[rev-vdW-DF2] reaction Hf(CH3)2(Cp)* → Hf(CH3)(Cp)* + CH3* on Si-terminated HfSi(210) (axes b < c < a): Hf-C distance in the transition state (breaking bond) = 3.33 Å, magnitude of the transition state's imaginary frequency (rigid slab) = 82 cm-1, net Bader charge on the adsorbate in the transition state = -0.31 e, zero-point correction to the forward barrier = -0.06 eV